adsorbed HCHO on the distorted bare c-TaN(100) surface, molecularly adsorbed at 0.65 per nm²
functional: vdW-DF2
remark: the thin slab distorts; the surface is metastable, as it has a lower form
shortest bond length between an O atom of the adsorbate and an Ta atom of the surface: 1.94 angstrom